LaAgPb5 in P4/mmm, -0.75% biaxial strain in the (001) plane by PBEsol => density of states within about 0.2 eV of the Fermi level 0.458 states/eV per atom, mean in-plane stress, positive in tension -0.281 GPa
FeCrAs₂ in P3̄m1, trigonal, under biaxial strain of +1% in the (0001) plane by PBE => theoretical band gap 0.0 eV
AlTiAs in Fdd2, orthorhombic, under biaxial strain of +3.6% in the (001) plane by r2SCAN => density of states within about 0.2 eV of the Fermi level 0.351 states/eV per atom, energy relative to the unstrained cell 38.15 meV/atom, mean in-plane stress, positive in tension 10.14 GPa
Ti₅SiN₈ in I4̄, tetragonal, uniaxial strain ∥ [100]: +1% by PBE (remark: doubtful: the differences between the cells may be largely numerical noise or rounding) => mean distance to the nearest neighbour 1.859 Å
CrWTa₂P₄ in P3m1, trigonal by PBEsol => density 10.47 g/cm³, mean distance to the nearest neighbour 2.425 Å, lattice constant a 3.220 Å, lattice constant c 12.75 Å, mean distance from the Cr site to its 6 nearest neighbours 2.326 Å
Pb₂ZrTiO₆ (PZT 50/50) in Pmm2, orthorhombic, under biaxial strain of +0.5% in the (001) plane by PBEsol => longest distance from Pb to its first shell of neighbours 2.917 Å, strain normal to the (001) plane -0.752 %
LiPSe2 in Cc by PET-OMAD-S+D3(BJ) (machine-learned potential) => bulk modulus 37 GPa
Ga3SbS4 in I4/mmm by r2SCAN => volume 20 Å³ per atom